{"formula": "monoclinic Ca4PtCu", "sg": "C2/c", "xc": "r2SCAN meta-GGA", "principal EFG component Vzz at the Pt site [×10²¹ V/m²]": -13.0, "ηQ(Pt)": 0.57}
{"formula": "tetragonal Ba8AuBi5", "sg": "I-4", "xc": "r²SCAN+rVV10", "principal EFG component Vzz at the Au site [×10²¹ V/m²]": -1.45, "ηQ(Au)": 0.00, "modulus of the gold nuclear quadrupole coupling e²Qq/h [MHz]": 19.2, "highest Au NQR frequency [MHz]": 9.61}
{"formula": "tetragonal Gd2RuPt", "sg": "P4/mmm", "xc": "r2SCAN meta-GGA", "principal EFG component Vzz at the Pt site [×10²¹ V/m²]": -12.4, "ηQ(Pt)": 0.00}
{"formula": "monoclinic MnIrGe2", "sg": "C2/m", "xc": "r2SCAN meta-GGA", "principal EFG component Vzz at the Ir site [×10²¹ V/m²]": 9.48, "ηQ(Ir)": 0.99, "modulus of the iridium nuclear quadrupole coupling e²Qq/h [MHz]": 187, "highest Ir NQR frequency [MHz]": 108}
{"formula": "tetragonal Pd2AuGa", "sg": "P4/mmm", "xc": "r2SCAN meta-GGA", "principal EFG component Vzz at the Au site [×10²¹ V/m²]": -17.4, "ηQ(Au)": 0.00}
{"formula": "rhombohedral HgMn3Cl8", "sg": "R-3m", "xc": "r²SCAN+U+rVV10", "principal EFG component Vzz at the Hg site [×10²¹ V/m²]": 5.14, "ηQ(Hg)": 0.00, "modulus of the mercury nuclear quadrupole coupling e²Qq/h [MHz]": 48.1, "highest Hg NQR frequency [MHz]": 24.1}
{"formula": "orthorhombic Ba6Au2P", "sg": "Pnnm", "xc": "r2SCAN meta-GGA", "principal EFG component Vzz at the Au site [×10²¹ V/m²]": 6.61, "ηQ(Au)": 0.02, "modulus of the gold nuclear quadrupole coupling e²Qq/h [MHz]": 87.5, "highest Au NQR frequency [MHz]": 43.7}
{"formula": "Pd3AgAu3", "sg": "P63/m", "xc": "r2SCAN meta-GGA", "principal EFG component Vzz at the Au site [×10²¹ V/m²]": -2.08, "ηQ(Au)": 0.77, "modulus of the gold nuclear quadrupole coupling e²Qq/h [MHz]": 27.6, "highest Au NQR frequency [MHz]": 15.1}
{"formula": "monoclinic BaLaAuSe3", "sg": "P21/m", "xc": "r²SCAN+rVV10", "principal EFG component Vzz at the Au site [×10²¹ V/m²]": 11.0, "ηQ(Au)": 0.21, "modulus of the gold nuclear quadrupole coupling e²Qq/h [MHz]": 146, "highest Au NQR frequency [MHz]": 73.6}
{"formula": "Mn6AlGe", "sg": "P4/mmm", "xc": "r2SCAN meta-GGA", "principal EFG component Vzz at the Al site [×10²¹ V/m²]": -0.86, "ηQ(Al)": 0.00, "modulus of the aluminum nuclear quadrupole coupling e²Qq/h [MHz]": 3.05, "highest Al NQR frequency [MHz]": 0.915, "principal EFG component Vzz at the Ge site [×10²¹ V/m²]": -1.97, "ηQ(Ge)": 0.00}
{"formula": "Rb3Au2I", "sg": "I4/mmm", "xc": "r2SCAN meta-GGA", "principal EFG component Vzz at the Au site [×10²¹ V/m²]": 0.22, "ηQ(Au)": 0.00, "modulus of the gold nuclear quadrupole coupling e²Qq/h [MHz]": 2.94, "highest Au NQR frequency [MHz]": 1.47}
{"formula": "PrPt2B2C", "sg": "I4/mmm", "xc": "r2SCAN meta-GGA", "principal EFG component Vzz at the Pt site [×10²¹ V/m²]": 20.1, "ηQ(Pt)": 0.00, "principal EFG component Vzz at the B site [×10²¹ V/m²]": -1.69, "highest B NQR frequency [MHz]": 0.829}
{"formula": "monoclinic Sr6NiIr", "sg": "C2/m", "xc": "r²SCAN+rVV10", "principal EFG component Vzz at the Ir site [×10²¹ V/m²]": 0.85, "ηQ(Ir)": 0.02}
{"formula": "orthorhombic CrRu2Ir5", "sg": "Fmm2", "xc": "r2SCAN meta-GGA", "principal EFG component Vzz at the Ru site [×10²¹ V/m²]": -0.84, "ηQ(Ru)": 0.15}
{"formula": "alpha-HgCrO4", "xc": "r2SCAN meta-GGA", "principal EFG component Vzz at the Hg site [×10²¹ V/m²]": -35.0, "ηQ(Hg)": 0.32, "modulus of the mercury nuclear quadrupole coupling e²Qq/h [MHz]": 328, "highest Hg NQR frequency [MHz]": 167}
{"formula": "tetragonal Zr2Fe2RhIrAl2", "sg": "P-4m2", "xc": "r2SCAN meta-GGA", "principal EFG component Vzz at the Ir site [×10²¹ V/m²]": -0.75, "ηQ(Ir)": 0.00, "modulus of the iridium nuclear quadrupole coupling e²Qq/h [MHz]": 14.7, "highest Ir NQR frequency [MHz]": 7.37}